CoMg3In (P4/mmm) by PET-OMat-S (machine-learned potential) => volume per atom 23 Å^3/atom
FeRhCoGa (F-43m), (110) surface, 4.1 Å film by hybrid DFT (HSE06) => calculated band gap 0.0 eV
Ga3PAs2 (Cc), (010) surface, 11.8 Å film by hybrid DFT (HSE06) => IP 5.5 eV
Sc3Ru3Ge2Si (P-62m), neutral antisite Sc on the Ru sublattice, 27-atom cell by hybrid DFT (HSE06) => DOS near EF (about ±0.4 eV) 0.269 states/eV per atom
La6PtSe3S2 (P-1) by DFT (r2SCAN) => unit-cell parameter a 4.206 Å, lattice parameter b 8.598 Å, c lattice constant 9.661 Å
germanium phosphide (GeP) (R3m), isolated sheet, 3 layers by rVV10 => energy of cleavage 0.4 J m⁻²
Ga2AlP3 (Pm), neutral vacant Al site (site 1 of 2), 24-atom cell, from the pure elements by DFT (PBEsol) (remark: doubtful) => energy of formation 4.7 eV
FeCo4Ni4 (I4/mmm) by DFT (PBEsol) => incompressibility 231 GPa